DFT results

Crystal & Symmetry & Case & Method & Mean outward shift of the defect site's first shell of neighbours [Å] & Largest shift of a host atom [Å] \\
\hline
Cs$_{2}$LiYI$_{6}$ & Fm$\bar{3}$m & $\mathrm{Y_{Li}}^{×}$ center, cell size N$_{atoms}$ = 40 & r2SCAN meta-GGA & 0.022 & 0.090 \\